Task: estimate the DD-PBE0 on HSE06 geometries result for interstitial hydrogen in 4H-SiC (space group P6₃mc) (4H polytype, charge 0, spin 1/2, about C3v symmetry, nucleus: C with 4 Si at 1.88 to 1.91 Å and 1 H at 2.09 Å, 2.09 Å from the atom with the most spin, mean of 3 alike) (remark: this charge is never the stable one).
Answer: isotropic ¹³C hyperfine coupling constant 20.1 MHz, b(¹³C) (where A∥ = a + 2b) 4.28 MHz and ∫(ρ↑ − ρ↓) dV over the atom's Voronoi cell 0.039 electrons

Task: estimate the PBEsol on HSE06 geometries result for a substitutional arsenic atom in cubic diamond (C) (charge 0, spin 1/2, about C3v symmetry, nucleus: C with 4 C at 1.53 to 1.55 Å, 4.38 Å from the atom with the most spin, mean of 3 alike) (remark: the cell is far too small for this state).
Answer: isotropic ¹³C hyperfine coupling constant 37.3 MHz, b(¹³C) (where A∥ = a + 2b) 0.31 MHz and ∫(ρ↑ − ρ↓) dV over the atom's Voronoi cell 0.008 electrons